{"compound": "bare TiN(100) versus amorphous SiO2 with 4.1 OH per nm²", "system": "initial uptake of tricarbonyl(trimethylenemethane)ruthenium after the inhibitor trichloro(propyl)silane (100 Pa; a full layer wherever it stays), precursor at 10 Pa", "method": "transition-state theory on r2SCAN+rVV10 (no better than guessing on published processes)", "remark": "this method missed its lab check on sticking probabilities; first steps on ideal surfaces, not a film's selectivity; one patch of a glass that a learned potential made; the limits are for a further step that takes 1 s or no time; the reference surface relaxed to a lower form; the slab has a lower form; this approach missed its lab check on selectivity; uptake on TiN(100) is rough", "lower end of the estimated range of log10 of the TiN(100) versus SiO2 uptake-rate ratio at 250 °C": -4.6, "lower end of the estimated range of log10 of the TiN(100) versus SiO2 uptake-rate ratio at 350 °C": -5.8, "log10 of the TiN(100)/SiO2 uptake rate ratio, upper limit, at 250 °C": -1.9, "log10 of the TiN(100)/SiO2 uptake rate ratio, upper limit, at 350 °C": 0.3}